the reaction NH3* → NH2* + H* on Mo(110) precovered with 2.9 (CH3)3CN per nm², 1.75 nm² cell by rev-vdW-DF2 (remark: this method missed its lab check on clean surfaces' barriers; any barrier to entering the layer is left out) -> transition-state energy relative to the gas-phase reactant -0.16 eV
the reaction N2H4* → 2 NH2* on Ru(0001) precovered with 1.3 (EtCp) per nm², 1.59 nm² cell by RPBE//rev-vdW-DF2 (remark: any barrier to entering the layer is left out) -> transition-state energy relative to the gas-phase reactant -0.06 eV
bond cleavage in NH₃* to yield NH₂* and H* on Rh(111) with an acetylacetonate adlayer of 1.3 ligands nm⁻², 1.57 nm² cell, acac: acetylacetonate by RPBE//rev-vdW-DF2 (remark: any barrier to entering the layer is left out) -> transition-state energy relative to the gas-phase reactant 0.86 eV
SiF₄* → SiF₃* + F* on the Mo/Si-terminated (110) surface of tetragonal MoSi₂ by RPBE//rev-vdW-DF2 (remark: DFT didn't follow the whole path) -> transition-state energy relative to the gas-phase reactant 0.95 eV
reaction Ir(EtCp)(cod)* → Ir(cyclo[CCH2CH2CHCHCH2CH2CH])(EtCp)* + H* on Ir(111) precovered with 0.6 (EtCp) per nm², 1.61 nm² cell, cod: 1,5-cyclooctadiene by optB88-vdW//rev-vdW-DF2 (remark: the same calculation in rev-vdW-DF2 missed its lab check on clean surfaces' barriers; any barrier to entering the layer is left out) -> transition-state energy relative to the gas-phase reactant -0.83 eV